Simulation summary

At the PBEsol level, the (10-10) face of InGaS3 (space group R32) (slab thickness = 3.7 Å) shows a mean nearest-neighbor separation of 2.359 Å, a film thickness measured between the outermost atomic centers of 2.802 Å and a shortest interatomic distance of 2.273 Å.